α-cristobalite SiO2(101) with 4.9 Q³ silanols/nm², surface O atom (bonded to Si, and to Ta of the adsorbate; 0.3 Å below the adsorbate-free surface's top heavy atom) beside the adsorbed product of the step O-TaCl4* + AlMe3 → O-TaMeCl3* + AlMe2Cl (earlier: TaCl5 binds at O-H and loses Cl as HCl), areal coverage of 0.61 per square nanometer by r2SCAN+rVV10 (remark: the product may have lower forms) -> oxygen–silicon bond length 1.65 Å, O(surface)-Ta(adsorbate) bond distance 1.88 Å